DFT results

Formula  Space group  System  Method  Remark  Change in defect formation energy at -1.5% volumetric strain under hydrostatic deformation, charge state -2, Fermi level at the VBM [meV]  Change in defect formation energy at +1.5% volumetric strain under hydrostatic deformation, charge state -2, Fermi level at the VBM [meV]  Formation energy at -2% (001) biaxial strain relative to the unstrained crystal, charge state -2, Fermi level at the valence band maximum [meV]  Formation energy at +2% (001) biaxial strain relative to the unstrained crystal, charge state -2, Fermi level at the valence band maximum [meV]  E_form(ε = -1%) − E_form(ε = 0), uniaxial σ ∥ [100], q = -2, EF = EV, lowest-energy orientation [meV]  E_form(ε = +1%) − E_form(ε = 0), uniaxial σ ∥ [100], q = -2, EF = EV, lowest-energy orientation [meV]
α-quartz silica  P3₂21  magnesium-for-silicon substitution complexed with a sulfur-for-oxygen substitution, lowest-energy configuration for each charge state  HSE06  not checked against measurements  112  -112  320  -336  28  -140